## lone Ag ad-atom on Au(111)
r²SCAN+rVV10 results
remark: this method missed its lab check on barriers
surface migration energy by the hopping mechanism, easiest direction: 0.087 eV

## a single Ni adatom on Rh(110)
RPBE results
remark: the same calculation in r2SCAN+rVV10 missed its lab check on barriers
surface migration energy by the hopping mechanism, easiest direction: 0.452 eV
activation energy for adatom hopping in the second easiest direction: 1.141 eV
activation barrier for atomic exchange between the adatom and the surface layer: 0.815 eV

## a single Zr adatom on Al(100)
PBEsol results
remark: the same calculation in r2SCAN+rVV10 missed its lab check on barriers
surface migration energy by the hopping mechanism, easiest direction: 0.641 eV
activation barrier for atomic exchange between the adatom and the surface layer: 0.194 eV

## single Co adatom on clean InP(110)
HSE06//r²SCAN+rVV10 results
remark: the same calculation in r2SCAN+rVV10 missed its lab check on barriers; the adatom is metastable, as it's lower once it enters or rearranges the surface; it may sink or react before it hops; it lies within the top layers, so is no ordinary adatom; assumes that the spin changes freely along the path
surface migration energy by the hopping mechanism, easiest direction: 0.185 eV
activation energy for adatom hopping in the second easiest direction: 0.641 eV